DFT results

r²SCAN run on Fe₂KLaO₆ [P4/mmm], neutral lanthanum-on-potassium antisite, 40-site supercell, all Δμ = 0 relative to the elemental phases (remark: doubtful) finished: E_f = -6.47 eV
optB88-vdW run on Al₃Ti [I4/mmm], substitutional gold on the aluminum site (site 5 of 5), dopant: Au, 8.33% finished: density of states within about 0.4 eV of the Fermi energy = 0.496 states/eV per atom
r²SCAN run on CGeSi₈ [R3m], (112̄0) surface plane, 5.6 Å thick finished: WF = 5.10 eV
PBEsol run on Ba3SiCl2 [Immm] finished: calculated energy of the lowest unoccupied state relative to the highest occupied state = 0.000 eV
PBEsol run on Ti2WAl [P4/mmm] finished: C13 = 106.5 GPa, C33 = 214.3 GPa, C44 = 85.63 GPa, Poisson's ratio (Hill) = 0.281, polycrystalline longitudinal sound velocity = 5.649 km s⁻¹, speed of sound (shear waves, polycrystal) = 3.117 km s⁻¹
PBEsol run on rock-salt CaO, substitutional gold on the calcium site, substituted fraction x = 1/16 finished: net spin magnetization integrated over the cell = 1 μB, maximum spin magnetic moment on a single atom = 0.406 μB
SevenNet-0 (machine-learned potential) run on CoGaNbRh [I4̄m2] (remark: doubtful: it relaxed to a cell whose proportions differ from the given one's by over 8%) finished: G_VRH = 26.99 GPa, Young's modulus (Voigt–Reuss–Hill average) = 77.15 GPa, C11 = 210.7 GPa, C12 = 143.5 GPa, C13 = 178.7 GPa, C33 = 243.5 GPa
rVV10 run on Ge₈SSe₇ [Cm], substitutional antimony on the selenium site (site 1 of 5), substituted fraction x = 1/14 finished: energy of substitution = 1.60 eV
HSE06+D3(BJ) run on BiSb₅Te₉ [P3m1], neutral bismuth-on-antimony antisite (site 1 of 5), 45 atoms/cell finished: calculated widest band gap in the vicinity of the Fermi level = 0.520 eV, calculated energy of the lowest unoccupied state relative to the highest occupied state = 0.520 eV
HSE06 run on Cu₂GeSTe₂ [Imm2] finished: calculated Eg = 0.00 eV
HISS run on Mg₂O₈V₃ [C2/m], (100) surface plane, 9.8 Å thick (remark: doubtful: this k-mesh is coarse for a metal) finished: EA = 2.33 eV
r²SCAN run on Ga2GeTe [I-42d] finished: mean atomic volume = 26.5 Å3/atom
LDA run on Ca2MgS3 [P-3m1], (11-20) surface, 9.7 Å film finished: EA = 2.70 eV
vdW-DF3-opt1 run on CaLaZnIn [F-43m] (remark: doubtful: it includes the strain energy of another functional's geometry) finished: formation energy = -0.44 eV atom⁻¹
GAM run on CsAu2P [Cmcm] finished: calculated Eg = 1.18 eV
HSE06 run on B₂CPt₂Y [I4/mmm], substitutional nitrogen on the carbon site, dopant: N, 20% finished: density of states within about 0.4 eV of the Fermi energy = 0.228 states/eV per atom
MACE-MPA-0 (machine-learned potential) run on V3Mo5N8 [P-3m1], Cl substituting for N (next to 3 Mo and 3 V), 1 in 16 finished: energy of substitution = 2.98 eV
LDA run on AgBaMg [I4/mmm], (100) surface plane, 11.8 Å thick (remark: doubtful: it includes the strain energy of another functional's geometry) finished: surface energy per unit area = 0.67 J/m^2
PBEsol run on SrCu3O4 [Cmmm], neutral Sr vacancy, 32-atom cell (remark: doubtful: the moment doesn't fit the electron count, so bands are partly filled on this k-mesh) finished: density of states within about 0.4 eV of the Fermi energy = 0.401 states/eV per atom, spin polarisation near the Fermi level = 3.43 %, net spin magnetization integrated over the cell = 1.035 μB, maximum spin magnetic moment on a single atom = 0.185 μB
r²SCAN run on CuLi₅O₄ [C2/m], neutral vacant lithium site (site 2 of 3), 40 atoms/cell (remark: doubtful) finished: calculated widest band gap in the vicinity of the Fermi level = 1.261 eV
LDA+SOC run on CoIn₂Sc₃ [P4/mmm], (110) surface plane, 4.5 Å thick finished: density of states within about 0.2 eV of the Fermi energy = 0.913 states/eV per atom, maximum spin magnetic moment on a single atom = 0.000 μB
optB88-vdW run on beta-Ge₂Mo [I4/mmm] finished: density of states within about 0.4 eV of the Fermi energy = 0.286 states/eV per atom
r²SCAN run on RhScTe [F4̄3m], substitutional platinum on the rhodium site, substituted fraction x = 1/8 finished: energy of substitution = 0.85 eV
r²SCAN+SOC run on Al₇Cu [Fm3̄m] (remark: doubtful: the k-mesh, or the interpolation on it, may be too coarse) finished: density of states within about 0.4 eV of the Fermi energy = 0.322 states/eV per atom
SevenNet-l3i5 (machine-learned potential) run on BaGa₃Ni [I4mm] finished: mean atomic volume = 21.3 Å3/atom
HSE06 run on BiScTe₃, neutral vacant scandium site in a sheet, 35 atoms/cell finished: calculated widest band gap in the vicinity of the Fermi level = 0.992 eV, calculated energy of the lowest unoccupied state relative to the highest occupied state = 0.520 eV, net spin magnetization integrated over the cell = 3 μB, maximum spin magnetic moment on a single atom = 0.511 μB
HSE06 run on Br₆InTl₂Y [R3], substitutional lead on the indium site, substituted fraction x = 1/4 (remark: doubtful) finished: calculated widest band gap in the vicinity of the Fermi level = 1.496 eV
optB88-vdW run on Ni₃Ta [R3̄m], (0001) surface plane, 6.4 Å thick finished: density of states within about 0.2 eV of the Fermi energy = 0.662 states/eV per atom
HSE06 run on AlB₄Mg [P6/mmm], substitutional silver on the magnesium site, substituted fraction x = 1/4 (remark: doubtful: it includes the strain energy of another functional's geometry) finished: energy of substitution = 2.13 eV
r²SCAN run on Hf₂N₅TiZr₂ [I4mm] finished: density of states within about 0.2 eV of the Fermi energy = 0.352 states/eV per atom
PBEsol run on BaCa₃Se₄ [P6₃/mmc], neutral native calcium interstitial, 48-site supercell, all Δμ = 0 relative to the elemental phases (remark: doubtful) finished: E_f = 2.82 eV
HSE06 run on BaSrNCl [R3m], (11-20) surface, 3.9 Å film finished: surface energy per unit area = 0.36 J/m^2